{"formula": "AgInSTe", "sg": "R3m, no. 160", "case": "(11-20) face, 5.9 Å film", "xc": "PBE", "WF [eV]": 4.71}
{"formula": "W2GeSi3", "sg": "Aem2, no. 39", "xc": "WC", "electronic DOS in a window of about ±0.4 eV centered on the Fermi energy [states/eV per atom]": 0.146}
{"formula": "BN", "sg": "P-6m2, no. 187", "case": "substitutional germanium on the boron site (Ge_B) (site 2 of 2), 1 in 18", "xc": "rev-vdW-DF2", "cell parameter a [Å]": 2.528, "lattice parameter c [Å]": 7.109, "average of the 3 shortest interatomic distances from the doping site [Å]": 1.810, "lattice volume change on a per-atom basis [%]": 11.27}
{"formula": "NbMoN2", "sg": "Pmm2, no. 25", "case": "substitutional carbon on the nitrogen site (C_N) (next to 2 Mo and 4 Nb), 6.25% C", "xc": "r²SCAN", "cell parameter a [Å]": 2.850, "lattice parameter b [Å]": 2.914, "lattice parameter c [Å]": 5.043, "average of the 6 shortest interatomic distances from the doping site [Å]": 2.207, "lattice volume change on a per-atom basis [%]": 0.205}
{"formula": "Sb2Te3", "case": "neutral tellurium vacancy (V_Te) (3-fold site) in a sheet, under -2% of biaxial strain in its plane, 45-atom cell", "xc": "PBE", "calculated maximum gap around the Fermi energy [eV]": 0.463, "calculated electronic gap between occupied and empty levels [eV]": 0.463}
{"formula": "zinc-blende InSb", "expt.": "longitudinal speed of sound = 3.8 km/s, transverse speed of sound = 1.91 km/s (293 K), Debye temperature = 205 K (zincblende, from elastic constants, referred to 0 K)", "xc": "SevenNet-l3i5 (machine-learned potential)", "speed of sound (longitudinal, polycrystalline) [km/s]": 3.162, "isotropic aggregate VS [km/s]": 1.490, "θD from the mean sound velocity [K]": 150.3}
{"formula": "TiNb2MoN4", "sg": "P3m1, no. 156", "case": "neutral antisite molybdenum on the niobium sublattice (Mo_Nb) (site 2 of 2), 32-atom cell", "xc": "r²SCAN", "mean outward displacement of first-shell atoms from the defect site [Å]": -0.013, "maximum host-atom displacement [Å]": 0.018}
{"formula": "Sc2AlN3", "sg": "P4/nmm, no. 129", "case": "substitutional zinc on the aluminum site (Zn_Al), 1 in 8", "xc": "PBE", "cell parameter a [Å]": 3.141, "lattice parameter c [Å]": 13.00, "average of the 6 shortest interatomic distances from the doping site [Å]": 2.249, "lattice volume change on a per-atom basis [%]": 0.651}